DFT results

La₂Pd₆Al (101̄1) (space group R3̄m), t_film = 9.6 Å
functional: DFT (PBEsol)
density of states within about 0.2 eV of the Fermi energy: 0.365 states/eV per atom

Mg2LaZn2, (100) film, about 9 Å thick (on the ordered crystal's own axes), with Sc for the outermost La
functional: hybrid DFT (HSE06)
density of states within about 0.2 eV of the Fermi energy: 0.530 states/eV per atom

Ca3InGa, (001) film, about 8 Å thick ({110} on the underlying tetragonal axes), with Y for the outermost Ca
functional: DFT (r2SCAN)
remark: doubtful
density of states within about 0.2 eV of the Fermi energy: 0.889 states/eV per atom

Sc2Ti2Sn2N (space group I4/mmm), (001) surface, 7.4 Å film
functional: DFT (PBEsol)
density of states within about 0.2 eV of the Fermi energy: 0.766 states/eV per atom

NaCl-type gallium telluride (001), t_film = 8.7 Å
functional: DFT (r2SCAN)
density of states within about 0.2 eV of the Fermi energy: 0.372 states/eV per atom

VRu3Si2 (space group P4/mmm), (110) surface, 4.1 Å film
functional: DFT (r2SCAN)
density of states within about 0.2 eV of the Fermi energy: 0.788 states/eV per atom
spin polarization ratio near the Fermi energy: -4.67 %
largest local spin magnetic moment μ_spin: 0.118 Bohr magnetons

HfPdNiAl (101̄0) (space group P6₃mc), t_film = 10.8 Å
functional: DFT (PBEsol)
density of states within about 0.2 eV of the Fermi energy: 0.593 states/eV per atom

ScGeSe₃ (space group Cmc2₁)
functional: vdW-DF-C09
density of states within about 0.2 eV of the Fermi energy: 0.292 states/eV per atom